Computed values

According to r2SCAN meta-GGA, the (10-10) surface of Ba3Hf2TiO9 (P-3m1) (ending in half a plane of O over BaTiO, from the bulk band edges) has an EA of 3.0 eV. At the r2SCAN meta-GGA level, TeOF$_2$ (10-1) (P2$_1$, #4) (F-terminated, with F, 2 Te and O beneath, from the bulk band edges) shows an EA of 3.2 eV. According to HSE06 hybrid DFT, ordered Ba$_{0.25}$Sr$_{0.25}$Ca$_{0.5}$Se (31-1) (P2/m, #10) (BaSrCa$_2$Se$_4$-terminated, with BaSrCa$_2$Se$_4$ beneath, from the bulk band edges) has an EA of 2.3 eV. According to r2SCAN meta-GGA, ordered Ga$_{1.5}$Al$_{0.5}$O$_3$ (010) (P-1, #2) (terminated by 2 O, with GaAlO$_2$ beneath, from the bulk band edges) has an EA of 3.6 eV. According to r2SCAN meta-GGA, Bi$_2$OS$_2$ (100) (Cmc2$_1$, #36) (Bi$_2$OS$_2$-terminated, with Bi$_2$OS$_2$ beneath, from the bulk band edges) has an EA of 3.3 eV. At the HSE06 hybrid DFT level, Sn$_2$OF$_5$ (001) (C2/m, #12) (terminated by a half layer of Sn, with F beneath, from the bulk band edges) shows an EA of 4.2 eV. At the r2SCAN+rVV10 level, DySI (013) (Pmmn, #59) (I-terminated, with S and Dy beneath, from the bulk band edges) (remark: 4f levels left out) shows an EA of 3.8 eV. At the r2SCAN meta-GGA level, MgBF$_5$ (100) (C2/c, #15) (F-terminated, with MgBF$_3$ beneath, from the bulk band edges) shows an EA of 1.4 eV.